DFT results

r2SCAN meta-GGA predicts that LiNdTiO4 (P4/nmm) has a cV(298 K) of 0.507 J/(g K).